Computed values

Calculations on the reaction O-GaEt2* + H2O2 → O-GaEt(OOH)* + C2H6 (co-reactant's ligand exchange; following O-H* + GaEt3 → O-GaEt2* + C2H6; the grafted Ga is bonded to one O and one OH of the surface) on α-cristobalite SiO2(101) with 4.9 single silanols per nm² (1.63 nm² cell) with transition-state theory on r²SCAN+rVV10 (remark: this method missed its lab check on barriers) yield a log10 of the rate constant (s⁻¹) for reaction from the adsorbed state at 100 °C of 0.7, a log10 of the rate constant (s⁻¹) for reaction from the adsorbed state at 200 °C of 3.1, a log10 of the rate constant (s⁻¹) for reaction from the adsorbed state at 300 °C of 4.7 and a log10 of the rate constant (s⁻¹) for reaction from the adsorbed state at 400 °C of 5.9.